Computed values

## Eu-Mg-Cd compound Eu10MgCd (I4/mmm)
r2SCAN meta-GGA results
bulk modulus B0: 15 GPa

## potassium beryllium phosphide (KBeP) (P-6m2)
DFT (PBEsol) results
bulk modulus B0: 49 GPa